Calculated properties

crystal & system & method & remark & result \\
\hline
Si–N bond cleavage by aqueous HF$_2$⁻ in the silicon nitride cluster model Si(NH$_2$)$_2$F-NHSiH$_3$ & 1 further explicit water, etchant at 1 mol/L, associative path & DLPNO-CCSD(T)/CBS//B3LYP-D4 plus ωB97M-V/SMD solvation & this method missed its lab check; with so few waters the separated reactants lie too high, so the etchant seems too reactive & ΔG$_{IM4}$ relative to the sum of the isolated reactants (adduct, T = 25 °C) 24.7 kJ mol⁻¹; G$_{rel}$ (TS5, H transfer, 25 °C, zero at separated reactants) 34.2 kJ mol⁻¹; relative free energy ΔG of the adduct IM5 at 25 °C (separated reactants taken as zero) 26.7 kJ mol⁻¹; Gibbs energy ΔG of the post-reactive complex relative to the reactants at infinite separation (25 °C) -34.9 kJ mol⁻¹ \\
H$_3$O⁺-promoted acid hydrolysis of the Si–N bond at the SiF$_2$-NH unit of the silicon nitride model ring SiF$_2$NH(SiH$_2$NH)$_2$ in water & extra explicit waters: 3, etchant: 1 M, mechanism: associative & r²SCAN-D4/SMD//B3LYP-D4 & this method missed its lab check & ΔG$_{IM4}$ relative to the sum of the isolated reactants (adduct, T = 25 °C) 23.0 kJ mol⁻¹; relative free energy ΔG of the adduct IM5 at 25 °C (separated reactants taken as zero) 13.3 kJ mol⁻¹; Gibbs energy of the fifth transition state relative to the separated reactants (Si-O forms, 25 °C) 28.2 kJ/mol; ΔG(isolated reactants → adduct IM6) at 25 °C -26.2 kJ mol⁻¹; ΔG(INT7) vs. separated reactants (adduct, 25 °C) -4.6 kJ mol⁻¹; Gibbs energy of the seventh transition state relative to the separated reactants (Si-N breaks, 25 °C) 13.7 kJ/mol \\
Si-N bond breaking by H2O (aqueous, Si3N4 cluster model Si(NH$_2$)$_2$(OH)-NHSiH$_3$) & associative route in pure H₂O, 3 explicit waters in addition to the reactants & LC-ωPBE-D3(BJ)/SMD//B3LYP-D4 & this method missed its lab check & ΔG$_{IM4}$ relative to the sum of the isolated reactants (adduct, T = 25 °C) 10.8 kJ mol⁻¹; Gibbs free energy of the fifth transition state (Si–N bond cleavage) relative to the separated reactants at 25 °C 18.7 kJ mol⁻¹; Gibbs energy ΔG of the post-reactive complex relative to the reactants at infinite separation (25 °C) -40.3 kJ mol⁻¹ \\
attack of aqueous F⁻, accompanied by NH$_4$⁺, on SiO$_2$ (modeled by the Si(OSiH$_3$)F$_2$-OSiH$_3$ cluster) with rupture of the Si–O bond & 3 additional explicit water molecules, 1 M preassociated etchant, associative pathway & PBE0-D3(BJ)/SMD//B3LYP-D4 & this method missed its lab check & ΔG$_{IM4}$ relative to the sum of the isolated reactants (adduct, T = 25 °C) 42.2 kJ mol⁻¹; Gibbs energy ΔG of the post-reactive complex relative to the reactants at infinite separation (25 °C) 4.8 kJ mol⁻¹ \\
NH$_3$ attack on a SiF$_3$-OSi(OH)$_3$ cluster representing SiO$_2$ with Si–O bond rupture in aqueous medium & extra explicit waters: 3, etchant: 1 M, mechanism: associative & LC-ωPBE-D3(BJ)/SMD//B3LYP-D4 & this method missed its lab check & ΔG$_{IM4}$ relative to the sum of the isolated reactants (adduct, T = 25 °C) 1.8 kJ mol⁻¹; Gibbs free energy of the fifth transition state (Si–O bond cleavage) relative to the separated reactants at 25 °C 17.3 kJ mol⁻¹; Gibbs energy ΔG of the post-reactive complex relative to the reactants at infinite separation (25 °C) -2.6 kJ mol⁻¹ \\
H$_2$PO$_4$⁻-mediated Si–O bond scission in the SiO$_2$ model cluster SiF$_3$-OSi(OH)$_3$ in water & extra explicit waters: 3, etchant: 1 M, mechanism: associative & ωB97M-V/C-PCM//B3LYP-D4 & this method missed its lab check & ΔG$_{IM4}$ relative to the sum of the isolated reactants (adduct, T = 25 °C) -14.0 kJ mol⁻¹; Gibbs free energy of the fifth transition state (Si–O bond cleavage) relative to the separated reactants at 25 °C -1.1 kJ mol⁻¹; Gibbs energy ΔG of the post-reactive complex relative to the reactants at infinite separation (25 °C) -26.3 kJ mol⁻¹ \\
NH$_3$-assisted hydrolysis of the Si–O bond in the SiO$_2$ cluster model SiF$_3$-OSiH$_3$ in aqueous solution & extra explicit waters: 3, etchant: 1 M, mechanism: associative & DLPNO-CCSD(T)/CBS//B3LYP-D4 plus ωB97M-V/SMD solvation & this method missed its lab check & ΔG$_{IM4}$ relative to the sum of the isolated reactants (adduct, T = 25 °C) 24.7 kJ mol⁻¹; Gibbs energy ΔG of the post-reactive complex relative to the reactants at infinite separation (25 °C) -18.4 kJ mol⁻¹ \\
attack of H$_2$SO$_4$(aq) that breaks the Si–N bond of SiF$_3$-N(SiH$_3$)$_2$ (a cluster representing silicon nitride) & 3 additional explicit water molecules, 1 M preassociated etchant, associative pathway & ωB97M-V/SMD//B3LYP-D4 & this method missed its lab check & ΔG$_{IM4}$ relative to the sum of the isolated reactants (adduct, T = 25 °C) 20.6 kJ mol⁻¹; Gibbs free energy of the fifth transition state (Si–N bond cleavage) relative to the separated reactants at 25 °C 31.6 kJ mol⁻¹; Gibbs energy ΔG of the post-reactive complex relative to the reactants at infinite separation (25 °C) -6.5 kJ mol⁻¹ \\